DFT results

At the r2SCAN+rVV10 level, P21/c Pb2O3(100) on P63/m Si3N4(10-10) shows a work of separation of 1.74 J/m², a shortest distance across of 1.61 Å and an interface dipole of -1.26 eV.
At the DFT-r2SCAN level, copper containing dissolved rhenium at 600 kelvin shows a free energy of segregation to grain boundaries of -0.269 eV, a segregation energy at the deepest site of -0.362 eV and a volume added per dissolved atom of 4.50 Å³.
According to r2SCAN+rVV10, Pnma Ca3AsN(100) on P4mm BaTiO3(110) has a work of separation of 1.24 J/m², a shortest distance across of 2.22 Å and an interface dipole of -1.26 eV.
At the r2SCAN+rVV10 level, Fm-3m BaSe(100) on P63mc AlN(11-20) shows a work of separation of 0.599 J/m², a shortest distance across of 2.65 Å and an interface dipole of -1.00 eV.
At the r2SCAN with HSE06 band edges level, Pt3Au on top of a-SiO2 (remark: a learned potential made the glass; doubtful) shows a hole barrier of 4.12 eV.
According to r2SCAN+rVV10 with HSE06 band edges, cubic Hg3S2Cl2(100) on cubic Ge(100) has a valence offset (film less substrate) of -2.86 eV and a conduction offset (film less substrate) of -0.455 eV.
At the r2SCAN+rVV10 with HSE06 band edges level, orthorhombic PdS2(001) on cubic Si(100) shows a valence offset (film less substrate) of -0.193 eV and a conduction offset (film less substrate) of -0.403 eV.
At the r2SCAN+rVV10 level, orthorhombic RuGa2(010) covered by CrSi2-type NbGe2(0001) shows a shortest distance across of 2.43 Å and an interface dipole of -0.624 eV.